Computed values

compound, case, theory, remark, result
reaction iPr-dad* → 2 CH3CH(CH3)NCH* on Si-terminated CoSi2(111), "iPr-dad: 1,4-diisopropyl-1,4-diazabutadiene", RPBE//rev-vdW-DF2, -, activation barrier from the adsorbed reactant 0.78 eV; energy of the transition state relative to the gas-phase reactant 0.52 eV
"amorphous multicomponent oxide with In, Ga and Zn cations in a mole ratio of 1:3:2", "Ga atom (bonded to 5 O at 1.86 to 2.11 Å), defect-free, quenched sample 3", LAK on r2SCAN geometries, "such values missed their lab check; a learned potential made the glass; the sign means little, as η is near 1", quadrupole coupling C_Q of ⁷¹Ga -11.1 MHz
CrB-type nickel monoboride, -, RPBE, not checked against measurements, Fermi surface area summed over both spins 27.1 Å⁻²; mean Fermi velocity 5.16 ×10⁵ m/s; density of states at the Fermi level 0.294 states/(eV atom)
reaction V(SH)4(g) + e⁻ → V(SH)3⁺(g) + SH(g) + 2e⁻, -, B2GP-PLYP-D3(BJ)//ωB97X-D3(BJ), not checked against measurements; spin-contaminated, thermochemical threshold energy at 0 K 11.14 eV
gas-phase dissociative electron attachment e⁻ + InMe2(hfac) → InMe(hfac)⁻ + CH3, hfac: hexafluoroacetylacetonato, ωB97M-V//ωB97X-D3(BJ), not checked against measurements, thermochemical threshold energy at 0 K 0.52 eV
gas-phase dissociative electron attachment e⁻ + C2H3F → CHF=CH⁻ + H, parent molecule: fluoroethylene, CCSD(T)//ωB97X-D3(BJ), not checked against measurements, thermochemical threshold energy at 0 K 3.35 eV
gas-phase reaction ZnH(NEtMe) → Zn + HNEtMe, -, transition-state theory on r2SCAN-D4//PBE0-D3(BJ), not checked against measurements, log10 of the high-pressure rate constant in s⁻¹ (200 °C) -11.6; log10 of the high-pressure rate constant in s⁻¹ (300 °C) -7.2; log10 of the high-pressure rate constant in s⁻¹ (400 °C) -4.1
polar Pca2₁ ZrO2 containing Sr on 3.12% of cation sites together with compensating O-site vacancies on 1.56% of O sites, "stress-free, one quasi-random Zr31SrO63 cell", r2SCAN+rVV10, -, mean Born effective charge of Sr 2.65 e; mean Born effective charge of Zr 5.35 e; mean Born effective charge of O -2.67 e